When CeRu3Si2 in P6/mmm is calculated with DFT (r2SCAN) (remark: the magnetic order is undecided), the magnetization M is 0.08 Bohr magnetons per atom.